Ta-Ru-Zn compound Ta3Ru4Zn in R-3m, on the lattice of V3Ru4Zn
functional: r2SCAN
bulk modulus: 442 GPa

Ca-Cd-Sn compound CaCdSn in P63/mmc
functional: PBEsol
bulk modulus: 44 GPa

B2AsN in P-4m2
functional: PBEsol
bulk modulus: 214 GPa

Ba-Li-Zn compound Ba5LiZn4 in P4/mmm
functional: PBEsol
bulk modulus: 20 GPa

Hf2TaS2Se4 in Cm
functional: rVV10
bulk modulus: 39 GPa

europium nickel antimonide (EuNi4Sb2) in I4/mcm
functional: PBEsol
bulk modulus: 131 GPa

ordered InAs0.75Sb0.25 in P-4m2
functional: r2SCAN
bulk modulus: 53 GPa

CsKGe2Sb2 in P3m1
functional: PET-OMat-S (machine-learned potential)
bulk modulus: 23 GPa